DFT results

According to r²SCAN, Ba4S12SnTi3 (I4mm, #107) (remark: doubtful: the gap is so narrow that the bands may be inverted) has a hole mass (harmonic mean over directions) of 0.586 m_e.

At the rev-vdW-DF2 level, Hg2Se3Zn (P1, #1) shows a hole mass (harmonic mean over directions) of 0.694 m_e.

According to PBEsol, BeOsSi (I4mm) has a hole mass (harmonic mean over directions) of 0.309 m_e, a shear modulus (Hill average) of 201.2 GPa, a Young's modulus (Hill average) of 477.5 GPa, an elastic constant C11 of 475.6 GPa and an elastic constant C12 of 139.2 GPa.

At the r2SCAN+rVV10 level, a two-dimensional structure of S4SnZr (Pmn21, #31) (layer count 2) shows a hole mass (harmonic mean over directions) of 0.362 m_e.

At the r2SCAN+rVV10 level, Bi2I2SSe (Pm, #6) shows a hole mass (harmonic mean over directions) of 1.471 m_e.

At the PBEsol+SOC level, Nb2O5 (C2/m, #12) (remark: doubtful: a label or description may not fit the structure that was computed) shows a hole mass (harmonic mean over directions) of 1.177 m_e.

At the rVV10 level, AsPSTe2 (C2/m, #12) (remark: doubtful) shows a hole mass (harmonic mean over directions) of 0.273 m_e.

At the HSE06 level, ordered In0.25Al0.75Sb0.5As0.5 (P1, #1) shows a hole mass (harmonic mean over directions) of 0.198 m_e and an energy of mixing from InAl3Sb4 and InAl3As4 in the Cm structure of 33.13 meV/atom.

At the r2SCAN+rVV10 level, Cs2HPbSb (P21/m, #11) shows a hole mass (harmonic mean over directions) of 0.632 m_e.

According to PBEsol+D3, HgO (C2/c, #15) (remark: doubtful) has a hole mass (harmonic mean over directions) of 1.149 m_e.

At the HSEsol level, Rb2Au2SeTe (Amm2) shows a hole mass (harmonic mean over directions) of 0.742 m_e.

At the TASK level, AlB7Sb8 (Imm2, #44) shows a hole mass (harmonic mean over directions) of 0.210 m_e.

At the BLYP level, O8Sr3V2 (C2, #5) (remark: doubtful) shows a hole mass (harmonic mean over directions) of 2.774 m_e.

At the HSE06 level, BiCs4Na4Sb3Tl4 (R3m, #160) shows a hole mass (harmonic mean over directions) of 0.419 m_e and an energy of mixing from CsNaTlBi and CsNaTlSb in the R3m structure of 0.427 meV/atom.

At the r²SCAN level, Al2SeSn (I-42d, #122) (remark: doubtful) shows a hole mass (harmonic mean over directions) of 0.493 m_e.

According to OFR2, a two-dimensional structure of O4PtSn (C2/m, #12) (1 ML) (remark: doubtful) has a hole mass (harmonic mean over directions) of 1.620 m_e.

At the LDA level, Mg2AgGaS4 (I-42m) shows a hole mass (harmonic mean over directions) of 1.859 m_e.

According to PBEsol, Al3In2P3Sb2 (Imm2) has a hole mass (harmonic mean over directions) of 0.289 m_e and an energy of mixing from In5P3Sb2 and Al5P3Sb2 in the Imm2 structure of 6.665 meV/atom.

According to PBEsol, ordered Hg0.25Zn0.75Se (P3m1, #156) (remark: doubtful: the gap is so narrow that the bands may be inverted) has a hole mass (harmonic mean over directions) of 0.112 m_e.

At the HSE12 level, I6Mg2V (C2/m, #12) (remark: doubtful) shows a hole mass (harmonic mean over directions) of 2.089 m_e.

According to LDA, BiSb5Se6Te3 (Cm, #8) has a hole mass (harmonic mean over directions) of 0.237 m_e.

According to r2SCAN+rVV10, Sn2GeZnO4 (Pm) has a hole mass (harmonic mean over directions) of 0.522 m_e, a shear modulus (Hill average) of 17.32 GPa, a Young's modulus (Hill average) of 44.19 GPa, a highest zone-centre vibration of the computed cell of 641.2 cm⁻¹, an energy of mixing from Sn3ZnO4 and Ge3ZnO4 in the Pm structure of 7.712 meV/atom and a Poisson's ratio (Hill average) of 0.276.

According to MGGAC, CdZn5Se4TeS (P3) has a hole mass (harmonic mean over directions) of 0.408 m_e.

At the HSEsol level, CdGaGeInN4 (I-4, #82) shows a hole mass (harmonic mean over directions) of 0.375 m_e.